Simulation summary

We ran MACE-MPA-0 (machine-learned potential) on W$_{3}$NbO$_{8}$ (space group Cm) and found that its shear modulus (VRH average) is 36.57 GPa, its Young's modulus E in the Hill approximation is 99.78 GPa, its polycrystalline Poisson's ratio ν (Hill average) is 0.364, its aggregate compressional wave velocity V$_{P}$ is 4.873 km/s, its v$_{t}$ (polycrystal) is 2.251 km/s and its Debye temperature (elastic) is 307.4 K.

When VWSi4 (space group C2/m) is calculated with PET-MAD-S 1.6 (machine-learned potential), the shear modulus (VRH average) is 169.6 GPa and the Young's modulus E in the Hill approximation is 395.1 GPa.

We ran DFT (PBEsol) on AlY$_{3}$N$_{4}$ (space group R$\bar{3}$m) and found that its shear modulus (VRH average) is 100.2 GPa, its Young's modulus E in the Hill approximation is 253.9 GPa, its elastic modulus C$_{11}$ is 314.7 GPa, its elastic modulus C$_{12}$ is 131.4 GPa and its elastic modulus C$_{13}$ is 95.04 GPa.

We ran PET-OMat-S (machine-learned potential) on AlHfCr$_{2}$N$_{4}$ (space group P2/m) and found that its shear modulus (VRH average) is 161.2 GPa, its Young's modulus E in the Hill approximation is 399.9 GPa, its polycrystalline Poisson's ratio ν (Hill average) is 0.240, its aggregate compressional wave velocity V$_{P}$ is 7.693 km/s, its v$_{t}$ (polycrystal) is 4.499 km/s and its Debye temperature (elastic) is 700.8 K.

When NaCl-type strontium oxide is calculated with MACE-MPA-0 (machine-learned potential), the shear modulus (VRH average) is 56.56 GPa, the Young's modulus E in the Hill approximation is 139.2 GPa, the elastic modulus C$_{11}$ is 167.4 GPa, the elastic modulus C$_{12}$ is 45.57 GPa, the elastic modulus C$_{44}$ is 53.83 GPa and the polycrystalline Poisson's ratio ν (Hill average) is 0.231. As measured, it has a shear modulus of 58.7 GPa (300 K, Hill average of single-crystal elastic constants), a Young's modulus of 143 GPa (cubic, polycrystal, 293 K, isotropic average from single-crystal data), a C11 of 160.1 GPa (rock salt, single crystal), a C12 of 46 GPa (298 K), a C44 of 59 GPa (cubic, single crystal, 300 K) and a Poisson's ratio of 0.21 (cubic, polycrystal, 293 K).

We ran SevenNet-l3i5+D3(BJ) (machine-learned potential) on NbTaLiNaO$_{6}$ (space group R3) and found that its shear modulus (VRH average) is 39.87 GPa, its Young's modulus E in the Hill approximation is 103.8 GPa, its elastic modulus C$_{11}$ is 211.7 GPa, its elastic modulus C$_{12}$ is 111.0 GPa, its elastic modulus C$_{13}$ is 32.25 GPa and its elastic modulus C$_{33}$ is 102.1 GPa.

We ran SevenNet-0 (machine-learned potential) on BaCuF$_{3}$ (space group Pm$\bar{3}$m) and found that its shear modulus (VRH average) is 13.89 GPa, its Young's modulus E in the Hill approximation is 39.05 GPa, its elastic modulus C$_{11}$ is 99.44 GPa, its elastic modulus C$_{12}$ is 53.89 GPa, its elastic modulus C$_{44}$ is 9.86 GPa and its polycrystalline Poisson's ratio ν (Hill average) is 0.406.

We ran Stillinger-Weber (force field) on Hg4Se3Te (space group Cm) and found that its shear modulus (VRH average) is 17.22 GPa, its Young's modulus E in the Hill approximation is 46.22 GPa, its polycrystalline Poisson's ratio ν (Hill average) is 0.342, its aggregate compressional wave velocity V$_{P}$ is 2.953 km/s, its v$_{t}$ (polycrystal) is 1.448 km/s and its Debye temperature (elastic) is 156.7 K.

When PdPt$_{5}$Ge$_{2}$Si (space group Amm2) is calculated with MACE-MPA-0 (machine-learned potential), the shear modulus (VRH average) is 36.87 GPa and the Young's modulus E in the Hill approximation is 104.1 GPa.

When α-tin (space group Fd$\bar{3}$m) is calculated with DFT (PBE), the shear modulus (VRH average) is 20.50 GPa, the Young's modulus E in the Hill approximation is 51.64 GPa, the elastic modulus C$_{11}$ is 55.04 GPa, the elastic modulus C$_{12}$ is 26.17 GPa, the elastic modulus C$_{44}$ is 25.92 GPa and the polycrystalline Poisson's ratio ν (Hill average) is 0.260. When it is measured, the C11 is 69 GPa (semiconducting form), the C12 is 29.3 GPa (semiconducting form) and the C44 is 36.2 GPa (gray tin). When Sn (I41/amd) is measured, the Young's modulus is 44.3 GPa (298 K, commercially pure). When Sn (body-centred tetragonal, I41/amd) is measured, the shear modulus is 19 GPa. When Sn (tetragonal, I41/amd) is measured, the Poisson's ratio is 0.33 (298 K).

We ran MACE-MPA-0 (machine-learned potential) on KSbO2 (space group R-3m) and found that its shear modulus (VRH average) is 32.34 GPa, its Young's modulus E in the Hill approximation is 84.31 GPa, its elastic modulus C$_{11}$ is 138.4 GPa, its elastic modulus C$_{12}$ is 67.80 GPa, its elastic modulus C$_{13}$ is 38.61 GPa and its elastic modulus C$_{33}$ is 96.95 GPa.

When InAlN$_{2}$ (space group P4/nmm) is calculated with DFT (PBE), the shear modulus (VRH average) is 96.16 GPa, the Young's modulus E in the Hill approximation is 244.4 GPa, the elastic modulus C$_{11}$ is 384.7 GPa, the elastic modulus C$_{12}$ is 50.80 GPa and the elastic modulus C$_{13}$ is 120.3 GPa.